Simulation summary

When orthorhombic Ag2Co3Mo3 (Pmm2, no. 25) is calculated with EAM (force field) (remark: without LO-TO splitting), the highest optical phonon frequency at Γ is 313 cm^-1.